BeSiBi₂ in I4̄2d | SCAN+rVV10 | calculated Eg: 0.26 eV
InSb₂O₄Br in P4/mmm | GW (G₀W₀@PBE) | onset of the high-absorption region (α ≥ 10/μm): 3.593 eV | reflectance at 589 nm: 18.35 % | 589 nm refractive index: 2.499 | extinction coefficient k at 589 nm: 0.000 | 193 nm refractive index: 2.326 | extinction coefficient k at 193 nm: 2.158
TaNb3C4 in Pm-3m | r²SCAN | mass density: 9.394 g/cc | average nearest-neighbor distance ⟨dNN⟩: 2.239 angstrom | lattice parameter a: 4.477 angstrom | mean bond length between the Ta site and its 6 nearest neighbours: 2.239 angstrom
NiP₂ (nickel phosphide) in Pnnm | r²SCAN | mass density: 4.883 g/cc | average nearest-neighbor distance ⟨dNN⟩: 2.201 angstrom | lattice parameter a: 4.364 angstrom | b: 5.444 angstrom | cell length c: 3.454 angstrom | mean bond length between the P site and its 4 nearest neighbours: 2.239 angstrom; vs experimental value: NiP2 (phase not stated): density 4.7 g/cm³ (synthesised at 65 kbar)
ZrSnSe3Te in P3m1 | r2SCAN+rVV10 | mass density: 5.772 g/cc | average nearest-neighbor distance ⟨dNN⟩: 2.747 angstrom | lattice parameter a: 3.867 angstrom | cell length c: 12.76 angstrom | mean bond length between the Sn site and its 6 nearest neighbours: 2.812 angstrom
BaAg₂SiTe₃Se in Cm | BLYP (remark: doubtful: it relaxed to a cell whose proportions differ from the given one's by over 8%) | formation energy: -0.64 eV/atom
InAlWO6 in P-31c | DFT-LDA | one-third of the trace of the high-frequency dielectric tensor: 5.111 | long-wavelength index of refraction (isotropic average): 2.261 | extraordinary minus ordinary refractive index: -0.116
BaSrPF in P4/nmm | HSE | calculated min. direct gap: 2.159 eV